Calculated properties

Calculations on O2IF (space group Cc) with DD-RSH-CAM yield a computed lowest direct bandgap of 5.915 eV.
Calculations on NiAu₈ (space group I4/mmm) (+1% uniaxial deformation along [100]) with PET-OMat-S (machine-learned potential) yield a strain energy per atom of 0.122 meV/atom and an axial stress under uniaxial loading (tensile positive) of 0.161 GPa.
Calculations on Li₄Cl₂IBr (space group I-4) with HSE06 yield an effective mass of electrons of 0.45 m_e.
With AM05+U, we obtain for BaLaFeSnO₆ (space group Pc) (antiferromagnetic order between adjacent (001) planes) (remark: doubtful: it includes the strain energy of another functional's geometry) an E − EFM (reference started ferromagnetic) of -24.23 meV per Fe atom.